Simulation summary

harmonic transition-state theory on optB88-vdW//rev-vdW-DF2 run on reaction Ti(CH3)Cl3* → TiCl3* + CH3* on Al-terminated γ-TiAl(110) precovered with 8.8 Cl per nm², 1.37 nm² surface supercell (remark: the same calculation in rev-vdW-DF2 missed its lab check on clean surfaces' barriers; the layer has a lower arrangement that the search missed; the surface itself rearranges; counts from the reactant's rearranged layer; the top may be too high, as its layer is in a higher form than the reactant's; the search may have missed a lower arrangement of the layer; may include a further rebuilding of the surface; the layer is metastable; no saddle, and the path may rise further; may be too fast, as any rise to the separated fragments isn't counted) finished: log10 of the reactive sticking coefficient at 300 °C, neglecting site blocking by the layer = -19.0
harmonic transition-state theory on rev-vdW-DF2 run on elementary step HI_ad → H_ad + I_ad on the Mo(110) surface in the presence of 2.9 coadsorbed (CH3)3CN per nm², 1.75 nm² surface supercell (remark: this method missed its lab check on clean surfaces' barriers; any barrier to entering the layer is left out; the saddle is mainly another motion than the bond's breaking) finished: log10 of the reactive sticking coefficient at 300 °C, neglecting site blocking by the layer = 0.0
harmonic transition-state theory on RPBE//rev-vdW-DF2 run on the reaction HCOOH* → HCO* + OH* on Ru(0001) precovered with 1.3 chd per nm², 1.59 nm² cell, chd: 1,3-cyclohexadiene (remark: the search may have missed a lower arrangement of the layer; any barrier to entering the layer is left out) finished: log10 of the reactive sticking coefficient at 300 °C, neglecting site blocking by the layer = -8.8
harmonic transition-state theory on r²SCAN+rVV10//rev-vdW-DF2 run on the reaction AlH3(N(CH3)3)* → AlH3* + N(CH3)3* on Al-terminated θ-CuAl2(001) precovered with 3.3 (Cp) per nm², 1.83 nm² cell (remark: the same calculation in rev-vdW-DF2 missed its lab check on clean surfaces' barriers; the barrier may be far too high, as the path may not begin at the reactant's lowest pose; the saddle has no imaginary mode on a rigid slab; the surface itself rearranges; the layer rearranges into a higher form than its reference, and a lower one may exist; the search may have missed a lower arrangement of the layer; any barrier to entering the layer is left out; may be too fast, as any rise to the separated fragments isn't counted) finished: log10 of the reactive sticking coefficient at 300 °C, neglecting site blocking by the layer = -3.3